{"compound": "Ag1 Ga2 In2 Mg5", "space_group": "P4/mbm, tetragonal", "method": "r2SCAN meta-GGA", "calculated band gap [eV]": 0.0}